First-principles data

| Formula | Space group | System | Theory | Remark | Average rate of phonon scattering by defects at 2 THz [ns⁻¹] | Average rate of phonon scattering by defects at 3 THz [ns⁻¹] | Average rate of phonon scattering by defects at 4 THz [ns⁻¹] | Average rate of phonon scattering by defects at 6 THz [ns⁻¹] | Average rate of phonon scattering by defects at 8 THz [ns⁻¹] | Average rate of phonon scattering by defects at 12 THz [ns⁻¹] |
|---|---|---|---|---|---|---|---|---|---|---|
| 3C-SiC | F-43m | Sb on Si's site, charge +1, no free-carrier scattering, 1e20 defects/cm³ | HSE06 (partly with r²SCAN force constants) + T-matrix and Boltzmann transport | the same calculation in r2SCAN missed its lab check on dopants that give free carriers; the defect's scattering is probably a little low; from a small supercell, whose images affect the defect strongly | 1.0 | 9.4 | 92 | 230 | 78 | 60 |